Simulation summary

[HSE06] HfO2 [Pca21], pair made of a scandium dopant on a hafnium site and a strontium dopant on a hafnium site (remark: the host may rearrange around Sc_Hf–Sr_Hf(+1)): (+1/0) level relative to the valence band maximum = 0.74 eV, (+1/0) level's depth below the conduction band minimum = 5.35 eV